DFT results

At the PBEsol level, TaW2CN2 (space group Cm) shows a density of states N(E) averaged over approximately E_F ± 0.2 eV of 0.303 states/eV per atom, a G_Hill of 253.1 GPa, a Hill-averaged Young's modulus of 625.1 GPa, an isotropically averaged Drude plasma energy of 4.597 eV, a direction-averaged resistivity scaling figure of merit (ρ_0λ) of 12.43 10⁻¹⁶ Ω m² and a Poisson's ratio (Voigt–Reuss–Hill average) of 0.235.
According to HSE06+D3, MgAl2Se4 (space group R-3m) has a lattice parameter a of 3.867 Å, a c of 39.03 Å, a ρ of 3.885 g/cc and an average nearest-neighbor distance of 2.387 Å.